{"formula": "vacuum-separated Hf0.5Zr0.5O2 (001) slab containing 6 cation planes and constructed from the tetragonal structure (space group P42/nmc)", "case": "Miller indices referred to a 3.6 × 3.6 × 5.2 Å cell, alternating Hf and Zr planes, 1 NH3 adsorbed per 26 Å² cell on each surface", "xc": "r²SCAN+rVV10", "remark": "not checked against measurements; the film left that phase as it relaxed, and what it became depends on the search; sensitive to the arrangement of H", "magnitude of the difference between its faces' vacuum levels [eV]": 0.00}
{"formula": "a free-standing (111) film of 3 cation layers cut from monoclinic (P21/c) ZrO2", "case": "with 4 H2O taken up on each face per 49 Å² cell", "xc": "HSE06 on r²SCAN+rVV10 geometries", "remark": "not checked against measurements; sensitive to the arrangement of H", "magnitude of the difference between its faces' vacuum levels [eV]": 0.00, "change in ionisation energy from the bare film (from the bulk band edge, mean of both faces) [eV]": -0.83}
{"formula": "isolated slab with 6 metal-atom layers built from bulk antipolar Pbca HfO2 in the (100) orientation", "case": "reference cell for hkl: 10.0 × 5.2 × 5.0 Å, adsorbate loading per face: 2 HF per 26 Å²", "xc": "PBEsol on r²SCAN+rVV10 geometries", "remark": "not checked against measurements; sensitive to the arrangement of H", "magnitude of the difference between its faces' vacuum levels [eV]": 0.00}